Q: What does DFT-r2SCAN give for Mg2Si (Fm-3m) (+1.6% uniaxial strain along [111])?
A: The energy relative to the unstrained cell is 1.933 meV/atom and the uniaxial stress, positive in tension is 1.813 GPa.

Task: estimate the r2SCAN+D3(BJ) result for PtZrS3Se (Cm, No. 8).
Answer: volume 20.9 Å³/atom

Task: estimate the DFT-r2SCAN result for AgAu5Sb (P4/mmm, No. 123).
Answer: lattice constant a 4.088 Å, lattice constant c 8.254 Å, density 14.62 g/cm³, mean distance to the nearest neighbour 2.879 Å, shortest distance from Sb to its first shell of neighbours 2.875 Å and longest distance from Sb to its first shell of neighbours 2.875 Å

Q: What does WC give for SnSi7 (P-4m2)?
A: The theoretical band gap is 0.19 eV.